Simulation summary

Calculations on Cl substituting for Se in CdHg2S2Se (Cmc21) (1 in 6) with PBEsol yield a substitution energy of -0.20 eV.

With PBEsol, we obtain for a neutral missing Zr atom (14-fold site) in Zr6PdBi2 (P31m) (27-atom cell, from the pure elements) a ΔE_f of 2.49 eV.

With HISS, we obtain for the (1 0 0) surface of Rb2PdSSe (Cmc21) (3.7 Å film) a calculated E_g (direct) of 1.848 eV.

With r2SCAN+D3(BJ)-ATM, we obtain for a neutral Pd-on-Cu antisite defect in Hf4PdCu (Cmmm) (36-atom cell, from the pure elements) a ΔE_f of -1.09 eV.

With BEEF-vdW, we obtain for an In-for-Sn substitution in Ag6SnSb (P4/mmm) (1 in 4) (remark: doubtful: it includes the strain energy of another functional's geometry) a substitution energy of -0.04 eV.

Calculations on the (11-20) surface of Mn2FeCo (R3m) (6.1 Å film) with PBEsol (remark: doubtful) yield a work function of 4.18 eV.

With HSE06, we obtain for the (11-20) surface of BaVF6 (R-3m) (7.4 Å film) a largest on-site spin moment of 0.822 μ_B.

With PBEsol+DMFT, we obtain for a (111) slab of Hf2Co6B (about 9 Å thick (on the ordered crystal's own axes), with Ni for the outermost Co) a calculated E_gap of 0.00 eV.